the gas-phase abstraction Al(C2H5)3 + CF3 → Al(C2H4)(C2H5)2 + CHF3 | r2SCAN-D4//ωB97X-D3(BJ) | reaction enthalpy ΔH$_r$ (298 K) -80.6 kJ/mol
aqueous-phase [Bi(C$_2$H$_7$O$_7$P$_2$)(H$_2$O)$_7$]2+, dodecahedral, singlet, ligand bound by 1 phosphoryl O, protonated at alcohol O and phosphoryl O ×3; ligand, in any protonation state: 1-hydroxyethane-1,1-diphosphonate | B3LYP-D4/C-PCM with 12 explicit outer waters | average bond distance between Bi and the phosphoryl O of the ligand 2.356 Å | mean Bi–O(H2O) bond length 2.566 Å | number of solute–outer water hydrogen bonds with the solute as donor 12 | H-bond count with outer waters (solute as acceptor) 6
CH$_2$NH$_2$* dissociation to CH$_2$* and NH$_2$* on the mixed Ni/Si termination of NiSi(010) (b < a < c setting) | r2SCAN+rVV10//rev-vdW-DF2 (remark: not checked against measurements) | energy of reaction with all species adsorbed separately -0.50 eV
SiH$_3$N(CH$_3$)$_2$* dissociation to N(CH$_3$)$_2$* and SiH$_3$* on Si-precovered, Si-terminated NbSi$_2$(10-12) (13.7 added atoms/nm²), cell cross-section 1.53 nm^2 | RPBE//rev-vdW-DF2 (remark: the layer has a lower arrangement that the search missed; the surface itself rearranges) | apparent activation energy relative to the gas-phase reactant 0.59 eV
bare Rh(111), Cl atom (in Cl3W; bonded to W, and to 2 Rh of the surface) of the adsorbed product of the step WCl4* → WCl3* + Cl* (earlier: WCl5 dissociates at its bond to Cl), coverage 1.01 per nm² | PBEsol ΔSCF on r2SCAN+rVV10 geometries (remark: not checked against measurements; the product may have lower forms) | Cl 2p3/2 binding energy shift relative to Cl bonded to H in gas-phase HCl (work function of the adsorbate-free surface added) -3.15 eV
Cl/α-cristobalite SiO$_2$(101) at a coverage of 4.9 nm⁻², etch step (*O)3SiCl + HCl(g) → (*O)2SiCl2 + *OH (HCl breaking the Si-O back bond), supercell cross-section 1.63 nm² | HSE06-D3(BJ)//r2SCAN+rVV10 (remark: not checked against measurements) | binding energy of the reactant to the surface (negative if bound) -0.19 eV | energy change on forming the product from the separated reactants 0.83 eV | E(product) − E(separated reactants) at the best site found 0.25 eV
clean Cu(100) surface, C atom (in C5H5; bonded to H and 2 C, and to 2 Cu of the surface) of reacted MgCp2 (split into C5H5Mg (on Cu) and C5H5 (on Cu)), adsorbate coverage of 0.99 per nm² | RPBE ΔSCF on r2SCAN+rVV10 geometries (remark: not checked against measurements; other products may be lower) | core-level C 1s binding-energy shift (relative to C bonded to H, 2 C and Mg in gaseous MgCp2, after adding the adsorbate-free surface's work function) -1.24 eV
HI adsorbed on the I-precovered (5.6 nm⁻²), Si-terminated (112) surface of tetragonal MoSi$_2$, cell cross-section 1.24 nm^2 | rev-vdW-DF2 (remark: this method missed its lab check on clean surfaces; the surface itself rearranges; the search may have missed a lower arrangement of the layer) | adsorbate binding energy (negative = attractive) -0.23 eV
Sb cluster with 3 atoms on Ir(111), without surface reaction | r2SCAN+rVV10 (remark: this method missed its lab check) | energy of the heaped or upright form relative to the flat-lying form 3.42 eV
SiO$_2$/Si(110) interface, Si atom (bonded to 1 O at 1.64 Å and 3 Si at 2.34 to 2.38 Å; 3.2 Å from the defect's centre; 1.0 Å into the Si from the interface) at interstitial H (charge +1; 1.7 Å into the Si from the interface) in a stack | r2SCAN ΔSCF on HSE06 geometries (remark: atoms' shifts narrowly missed their lab check; one small model of the interface; the frozen core made Si's shifts 12% too large in test molecules) | Si 2p XPS chemical shift from the mean binding energy inside the defect-free silicon 1.46 eV
vacancy of B beside O on N's site in free-standing monolayer h-BN | rev-vdW-DF2 (remark: an unsure charge correction; such values missed their lab check) | (2-/-) charge transition level above the VBM 5.45 eV | charge-state transition energy E(-1/-2) on the absolute vacuum scale -0.52 eV
H-covered Ge(111) with one adatom bound to each topmost Ge, etch step (*Ge)SiF3 → *GeF + SiF2(g) (SiF2 leaving), supercell cross-section 1.25 nm² | r2SCAN+rVV10 (remark: this method missed its lab check on desorption) | ΔE$_{rxn}$ (to separated products) 3.11 eV | desorption energy of the gas-phase product 0.38 eV
monoclinic HfO$_2$ (P2$_1$/c, no. 14), complex of carbon replacing oxygen and tungsten replacing hafnium, charge -1, spin 1/2, on the O site with 4 Hf at a mean 2.20 Å, about C1 symmetry, nucleus: O with 1 W at 2.14 Å and 3 Hf at 2.15 to 2.29 Å, 2.14 Å from the atom with the most spin | DD-PBE0 on HSE06 geometries | Fermi contact hyperfine coupling a$_{iso}$ of ¹⁷O -4.74 MHz | axial component of the ¹⁷O hyperfine tensor, (A∥ − A$_{iso}$)/2 -3.57 MHz | electric quadrupole interaction constant eQV_zz/h of O-17 -1.56 MHz | local spin population from Voronoi analysis 0.029 electrons
HfSe$_2$ under ZrSSe (Se-Zr-S from the bottom), AbC CaB-stacked bilayer, anion positions in capital letters, lowest plane first, strained to remove the lattice mismatch | rev-vdW-DF2 (remark: not checked against measurements; sensitive to the choice of valence shells) | total energy relative to the AbC AbC-stacked bilayer 89.35 meV per unit cell | distance from the top atomic plane of the lower layer to the bottom atomic plane of the upper layer 3.612 Å
cyclo[C(CH3)(NCH3)N(CH3)SiH]_ad → SiHC(CH3)(NCH3)2_ad on the (0001) surface of Co | harmonic transition-state theory on optB88-vdW//rev-vdW-DF2 (remark: the same calculation in rev-vdW-DF2 missed its lab check on barriers; the barrier may be far too high, as the path may not begin at the reactant's lowest pose; only an estimate, as no saddle converged) | log10 k$_{fwd}$ (s⁻¹) at 200 °C -13.5 | log10 k$_{fwd}$ (s⁻¹) at 300 °C -8.9 | log10 k$_{fwd}$ (s⁻¹) at 400 °C -5.6 | lg(k$_{rev}$/s⁻¹) at 300 °C -0.4
Si(100)-(2×1), with one H on each dimer atom, etch step (*Si)2(*SiH)SiH + H2O2(g) → (*Si)2SiH(OH) + *SiH(OH) (H2O2 breaking the Si-Si dimer bond; biaxially strained by -2%), 1.14 nm² cell | r2SCAN+rVV10 (remark: its k-points omit Γ, so the gap may be too wide) | slab HOMO energy vs. vacuum before the reaction step -5.05 eV | LUMO level of the slab before the etch step (E$_{vac}$ = 0) -3.39 eV | vacuum-referenced energy of the slab's highest occupied state after reaction and desorption of any volatile product -4.96 eV | bottom of the slab's unoccupied states relative to vacuum at the end of the step, with any evolved gas removed -3.35 eV
Cu$_2$Al$_3$ (P-3m1, no. 164), free-standing (0001) nanofilm (thickness 2.99 nm), slab of 30 atomic layers cleaved to leave Al 0.95 Å above the underlying Cu plane on each face | r2SCAN meta-GGA (remark: this method missed its lab check on elements' work functions; magnetic here, unlike the bulk, perhaps spuriously) | work function Φ 4.35 eV
amorphous oxide of In and Zn in the atomic ratio 1:2, O atom (of a hydroxyl; neighbours Zn at 2.05 Å (which has 4 O), Zn at 2.10 Å (5 O), In at 2.30 Å (6 O); H at 0.969 Å; 0.97 Å from the defect) at interstitial H (charge +1; as a hydroxyl; nearest metals Zn at 2.4 Å, Zn at 2.5 Å, Zn at 2.6 Å, Zn at 2.7 Å and In at 2.7 Å) | r2SCAN meta-GGA (remark: not checked against measurements; a learned potential made the glass; without the cell's charged background, about 0.2 eV higher per unit of positive charge; with the core hole its sign may differ) | initial-state ΔBE(O 1s) vs. the O mean in the defect-free film 1.20 eV | O 1s binding energy shift in the initial-state approximation, relative to the same atom without the defect 1.69 eV
4H-SiC, complex of magnesium replacing silicon and magnesium replacing silicon, hexagonal and quasi-cubic Si sites, net spin 5 μB at charge +1 and 4 μB at charge 0, metastable configuration at charge 0 | DD-r2SCAN (remark: the spin is unsure; the carrier changes its orbital on the way; such barriers missed their lab check, and real ones can be far lower) | classical hole-capture energy barrier from the crossing of the configuration-coordinate curves, initial charge 0 0.02 eV | nonradiative hole capture barrier in the Marcus approximation, charge state 0 before capture 0.01 eV
aqueous substitution reaction between CH$_3$COOH and SiF$_3$(N(SiH$_3$)$_2$) yielding SiF$_3$(OC(O)(CH$_3$)) and SiH$_3$(NHSiH$_3$), in pure water, 1 M undissociated molecules, continuum solvation only | DLPNO-CCSD(T)/CBS//B3LYP-D4 plus ωB97M-V/SMD solvation (remark: checked against only a few measurements) | ΔG$_{rxn}$ at 25 °C -0.8 kJ/mol
TiSi (Pnma, no. 62), gold replacing titanium, element-rich limits at μ$_i$ = μ$_i$(pure element) or where a vacancy formation energy reaches zero, other compounds neglected | r2SCAN meta-GGA (remark: not checked against measurements) | defect formation energy of dissolved Au, Ti-rich chemical potentials, bulk Au reference 3.50 eV | defect formation energy of dissolved Au, Si-rich chemical potentials, bulk Au reference 1.89 eV
2H-MoSe$_2$, manganese at an interstitial site | r2SCAN+rVV10 | Bader charge of the Mn atom in charge state +2 1.21 e | Bader charge of the Mn atom in charge state +1 1.11 e | Bader charge of the Mn atom in charge state -1 0.77 e
Ge-H bond oxidation by H$_2$O$_2$ with NH$_3$ in aqueous solution, GeH$_2$(GeH$_3$)-H cluster model of germanium, concerted oxidation pathway, 3 extra explicit waters, 1 mol L⁻¹ pre-associated etchant | LC-ωPBE-D3(BJ)/SMD//B3LYP-D4 (remark: this method missed its lab check; the change with temperature is unreliable; B3LYP-D4 and ωB97M-V disagree, so the saddle may be misplaced; ωB97M-V's barriers for Ge and SiGe are far above those from measured etch rates) | log10 of the Eyring rate constant per bond (s⁻¹) at 80 °C and 1 M preassociated etchant -15.3
the reaction SiH(CH3)3* → Si(CH3)3* + H* on Ru(0001) precovered with 9.8 O per nm², 1.02 nm² cell | RPBE//rev-vdW-DF2 (remark: any barrier to entering the layer is left out) | apparent activation energy relative to the gas-phase reactant 0.28 eV
H at an interstitial site in amorphous In-Si oxide (In:Si = 14:1 at. ratio), 152-atom cell, configuration 1 | DD-PBE0 (remark: a learned potential made the glass; not checked against measurements) | depth of the (+1/-1) level below the conduction band edge with each charge state at its most stable site and only the hydride counted at -1 -0.90 eV | depth of the thermodynamic transition level ε(+1/-1) below the CBM, using the most stable site for each charge -0.90 eV
the gas-phase oxidative addition RhCl3 + CH4 → RhH(CH3)Cl3 | transition-state theory with Eckart tunneling on ωB97M-V//ωB97X-D3(BJ) (remark: this method missed its lab check on rates; a ground state's spin is unsure; a lower saddle may exist; needs a change of spin, so may be far slower; may be far slower at low pressure; a path in another spin may be far faster) | log10 of the high-pressure-limit rate constant (cm³ molecule⁻¹ s⁻¹) for the triplet pathway at 100 °C -30.5 | log10 of the high-pressure-limit rate constant (cm³ molecule⁻¹ s⁻¹) for the triplet pathway at 200 °C -26.5 | log10 of the high-pressure-limit rate constant (cm³ molecule⁻¹ s⁻¹) for the triplet pathway at 300 °C -24.0 | log10 of the high-pressure-limit rate constant (cm³ molecule⁻¹ s⁻¹) for the triplet pathway at 400 °C -22.1
SrTiO$_3$/SrHfO$_3$ superlattice (perovskite structure, (110) orientation), 3 cation planes alternating with 1, P21 cell under zero external stress | r2SCAN+rVV10 (remark: not checked against measurements) | calculated band gap 2.7 eV
bare AlAs(110), band of the C-C stretch of CH3 bonded to C (mixed with the rock of CH3 bonded to C; the higher in wavenumber of 2 such; 2 modes per cell) at the reacting site after the step AsH2C(CH3)3(g) → AsHC(CH3)3* + H* (at two bonded surface atoms (bare Al and bare As)), supercell cross-section 1.4 nm² | rev-vdW-DF2 (remark: the product may have lower forms) | intensity-weighted centroid of the harmonic frequencies 1197 cm⁻¹
an extra Rh atom in amorphous SiO2 with one OH group to six Si, mean over cells' lowest sites | r2SCAN+rVV10 on r2SCAN geometries (remark: not checked against measurements; the glass is a bond-switching model) | (+/2+) charge transition level above the VBM 1.04 eV | (0/+) charge transition level above the VBM 3.17 eV | (-/0) charge transition level above the VBM 4.55 eV
Mo (Im-3m, no. 229), Be in solid solution | RPBE on r2SCAN geometries (remark: the same calculation in r2SCAN missed its lab check on differences between solutes) | equilibrium activation energy for diffusion by the vacancy mechanism, relative to its most stable site 3.95 eV
zircon-type HfSiO$_4$, barium replacing silicon | r2SCAN with HSE06 band edges (remark: a charge may not be stable; the host's gap may be too narrow; the carriers probably lie mostly on the host's atoms) | (2+/3+) charge transition level above the VBM 0.91 eV | (2+/3+) charge transition level below the CBM 6.34 eV | (+/2+) charge transition level above the VBM 0.93 eV | (+/2+) charge transition level below the CBM 6.32 eV
C (Fd-3m, no. 227), complex of substitutional beryllium and substitutional silicon, charge -1, spin 1/2, about C3v symmetry, nucleus: C with 3 C at 1.52 Å and 1 Si at 1.75 Å, 1.75 Å from the atom with the most spin, mean of 3 alike | HSE06 hybrid DFT | A(¹³C) principal value (smallest in magnitude) 7.32 MHz | middle principal component of the carbon-13 HFC tensor (ordered by magnitude) 7.39 MHz | largest-magnitude principal value of the ¹³C hyperfine tensor 14.1 MHz | core-polarization contribution to the ¹³C isotropic hyperfine coupling constant -1.30 MHz